r2SCAN shifted to the HSE06 gap gives TiPuO3Cl (space group C2/m) a refractive index at long wavelengths of 2.14, an electronic permittivity of 4.59, a refractive index at 589 nm of 2.28, a birefringence at long wavelengths of 0.078, a birefringence at 589 nm of 0.144 and an onset of direct absorption at 1 per μm of 2.57 eV.

r2SCAN+rVV10 gives UPt3Cs2Se6 (space group Fmmm) a mean electron effective mass of 1.80 electron masses.